DFT-r2SCAN predicts that La substituting for Ba in Ba2SrAu [P4/mmm] (1 in 16) has a lattice constant a of 4.072 Å, a lattice constant c of 10.85 Å, a mean distance from the doped site to its 5 nearest neighbours of 3.256 Å and a change in volume per atom of -1.297 %.

DFT-PBEsol predicts that a substitutional nickel impurity at the cobalt site (13-fold site) in Co2Ti3 [P4/mmm] (1 out of 16) has a lattice constant a of 2.946 Å, a lattice constant c of 15.48 Å, a mean distance from the doped site to its 13 nearest neighbours of 2.704 Å and a change in volume per atom of 0.195 %.

DFT-PBEsol predicts that AlFe3 [I4/mmm] has a lattice constant a of 3.987 Å and a lattice constant c of 11.40 Å.

As measured, Al3Nb (tetragonal, I4/mmm) has a density of 4.46 g/cm³ (theoretical density). DFT-r2SCAN gives Al3Nb [Pm-3m] a lattice constant a of 3.970 Å, a density of 4.615 g/cm³, a mean distance to the nearest neighbour of 2.807 Å and a mean distance from Nb to its 12 nearest neighbours of 2.807 Å.

r2SCAN+D3(BJ) gives MoZrSe4 [Cm] a lattice constant a of 16.50 Å, a lattice constant b of 3.492 Å, a lattice constant c of 12.11 Å, a density of 6.152 g/cm³, a mean distance to the nearest neighbour of 2.584 Å and a β of the conventional cell of 128.9 °.

DFT-PBEsol predicts that a (001) film of Mg2YNi (about 12 Å thick (on the ordered crystal's own axes)) has a lattice constant a of 3.988 Å, a lattice constant b of 9.852 Å, a mean distance to the nearest neighbour of 2.701 Å and a height between the outermost atoms of 11.30 Å.

DFT-r2SCAN predicts that Ir2MnV [P4/mmm] (remark: doubtful) has a lattice constant a of 3.867 Å and a lattice constant c of 3.633 Å.

DFT-r2SCAN predicts that Sn3RuLa [I4mm] has a lattice constant a of 4.765 Å and a lattice constant c of 11.08 Å.